First-principles data

r2SCAN run on Cu2PtSc (space group #139) finished: mean Bader basin volume (Sc) = 9.6 Å³, mean Bader basin volume (Pt) = 21.3 Å³, mean Bader basin volume (Cu) = 13.4 Å³
r2SCAN run on Ru5ZrHf2B2 (space group #127) finished: mean Bader basin volume (Hf) = 12.7 Å³, mean Bader basin volume (Zr) = 12.2 Å³, mean Bader basin volume (Ru) = 17.3 Å³, mean Bader basin volume (B) = 7.8 Å³
r2SCAN run on In3Ir2RhY3 (space group #189) finished: mean Bader basin volume (Y) = 15.2 Å³, mean Bader basin volume (Rh) = 22.9 Å³, mean Bader basin volume (Ir) = 29.1 Å³, mean Bader basin volume (In) = 21.2 Å³
r2SCAN run on OsFeTe4 (space group #10) finished: mean Bader basin volume (Fe) = 12.4 Å³, mean Bader basin volume (Os) = 19.4 Å³, mean Bader basin volume (Te) = 25.5 Å³
r²SCAN+rVV10 run on La3PI3 (space group #214) finished: mean Bader basin volume (La) = 24.8 Å³, mean Bader basin volume (P) = 32.6 Å³, mean Bader basin volume (I) = 44.8 Å³
r2SCAN run on Rh4Ru3Cr2 (space group #2) finished: mean Bader basin volume (Cr) = 9.8 Å³, mean Bader basin volume (Ru) = 14.5 Å³, mean Bader basin volume (Rh) = 14.5 Å³
r2SCAN run on IrV12Si3 (space group #47) finished: mean Bader basin volume (V) = 11.0 Å³, mean Bader basin volume (Ir) = 21.8 Å³, mean Bader basin volume (Si) = 17.7 Å³
r2SCAN run on InPd2Sr (space group #51) finished: mean Bader basin volume (Sr) = 19.3 Å³, mean Bader basin volume (Pd) = 21.1 Å³, mean Bader basin volume (In) = 29.4 Å³
r2SCAN run on HfNb3Mo2 (space group P4/mmm) finished: mean Bader basin volume (Hf) = 17.7 Å³, mean Bader basin volume (Nb) = 17.2 Å³, mean Bader basin volume (Mo) = 18.6 Å³
r²SCAN+rVV10 run on thallic sulfide (space group #36) finished: mean Bader basin volume (Tl) = 29.6 Å³, mean Bader basin volume (S) = 23.6 Å³
r2SCAN run on PdHf2Si2 (space group #71) finished: mean Bader basin volume (Hf) = 14.4 Å³, mean Bader basin volume (Pd) = 19.4 Å³, mean Bader basin volume (Si) = 17.1 Å³
r2SCAN run on Rh3SrGe2 (space group #74) finished: mean Bader basin volume (Sr) = 17.7 Å³, mean Bader basin volume (Rh) = 19.4 Å³, mean Bader basin volume (Ge) = 14.6 Å³